Within r²SCAN, orthorhombic Rb2Ni3S4 (space group Fmmm) (600 K) is found to have a median free path ℓ of the phonons that carry heat of 5.0 nm, a median group velocity of heat-carrying phonons of 2.0 km/s and a median lifetime of heat-carrying phonons of 2.8 ps.
Within r²SCAN, tetragonal NiPd3S4 (space group P4_2/m) (300 K) is found to have a median free path ℓ of the phonons that carry heat of 150 nm, a median group velocity of heat-carrying phonons of 2.6 km/s and a median lifetime of heat-carrying phonons of 55 ps.
Within r2SCAN+rVV10, monoclinic PtCr2O8 (space group C2/m) (300 K) is found to have a median free path ℓ of the phonons that carry heat of 17 nm, a median group velocity of heat-carrying phonons of 2.6 km/s and a median lifetime of heat-carrying phonons of 5.9 ps.
Within r²SCAN, orthorhombic La2BiInO7 (space group Imma) (300 K) is found to have a median free path ℓ of the phonons that carry heat of 66 nm, a median group velocity of heat-carrying phonons of 2.8 km/s and a median lifetime of heat-carrying phonons of 22 ps.
Within r2SCAN+U, SrLaMnTaO6 (space group Pc) (at 600 K) is found to have a median free path ℓ of the phonons that carry heat of 17 nm, a median group velocity of heat-carrying phonons of 2.8 km/s and a median lifetime of heat-carrying phonons of 4.9 ps.
monoclinic Ta3SBr7 (space group Cm) (300 K) was studied in r2SCAN+rVV10, where its median free path ℓ of the phonons that carry heat equals 56 nm, its median group velocity of heat-carrying phonons equals 2.1 km/s and its median lifetime of heat-carrying phonons equals 25 ps.
rhombohedral NiIn2SnO6 (space group R3) (600 K) was studied in r2SCAN+U, where its median free path ℓ of the phonons that carry heat equals 39 nm, its median group velocity of heat-carrying phonons equals 3.1 km/s and its median lifetime of heat-carrying phonons equals 10 ps.
orthorhombic Rb2CuTaSe4 (space group Fddd) (300 K) was studied in r2SCAN+rVV10, where its median free path ℓ of the phonons that carry heat equals 11 nm, its median group velocity of heat-carrying phonons equals 1.4 km/s and its median lifetime of heat-carrying phonons equals 7.2 ps.
Within r2SCAN+rVV10, 2H-MoSe2 (space group P6_3/mmc) (300 K) is found to have a median free path ℓ of the phonons that carry heat of 120 nm, a median group velocity of heat-carrying phonons of 2.9 km/s and a median lifetime of heat-carrying phonons of 29 ps.
Within r²SCAN, tetragonal LiGeBO4 (space group I-4) (600 K) is found to have a median free path ℓ of the phonons that carry heat of 27 nm, a median group velocity of heat-carrying phonons of 3.8 km/s and a median lifetime of heat-carrying phonons of 6.6 ps.
Within r²SCAN, Sr3Ga4O9 (space group P-1) (at 600 K) is found to have a median free path ℓ of the phonons that carry heat of 11 nm, a median group velocity of heat-carrying phonons of 2.6 km/s and a median lifetime of heat-carrying phonons of 3.8 ps.
Within r2SCAN+U, MnO2 (space group I4/m) (at 300 K) is found to have a median free path ℓ of the phonons that carry heat of 140 nm, a median group velocity of heat-carrying phonons of 4.5 km/s and a median lifetime of heat-carrying phonons of 27 ps.
zircon-type CeVO4 (600 K) was studied in r2SCAN+U, where its median free path ℓ of the phonons that carry heat equals 16 nm, its median group velocity of heat-carrying phonons equals 3.2 km/s and its median lifetime of heat-carrying phonons equals 4.3 ps.
Within r²SCAN, hexagonal Ca3GaN3 (space group P6_3/m) (600 K) is found to have a median free path ℓ of the phonons that carry heat of 23 nm, a median group velocity of heat-carrying phonons of 3.9 km/s and a median lifetime of heat-carrying phonons of 6.0 ps.
rhombohedral Rb2Ti(IO3)6 (space group R-3) (600 K) was studied in r²SCAN, where its median free path ℓ of the phonons that carry heat equals 5.5 nm, its median group velocity of heat-carrying phonons equals 1.9 km/s and its median lifetime of heat-carrying phonons equals 2.8 ps.
monoclinic LiGeTaO5 (space group P2_1/c) (600 K) was studied in r²SCAN, where its median free path ℓ of the phonons that carry heat equals 13 nm, its median group velocity of heat-carrying phonons equals 2.8 km/s and its median lifetime of heat-carrying phonons equals 3.9 ps.